Computed values

RPBE predicts that a (010) slab of HfO4Sn [#11] (3.5-Å-thick slab) has a valence band maximum below the vacuum level of 7.51 eV. DFT-PBEsol gives a (11-20) slab of ordered Ga0.8Al0.2Sb [#160] (8.7-Å-thick slab) a valence band maximum below the vacuum level of 4.61 eV. PBE+D3(BJ) gives a sheet of LiBiBr4 [C2/m] (1 layer) a valence band maximum below the vacuum level of 6.98 eV. DFT-r2SCAN gives a free-standing 2D crystal of ordered AlTe0.5Se0.125S0.375 (remark: doubtful) a valence band maximum below the vacuum level of 5.31 eV.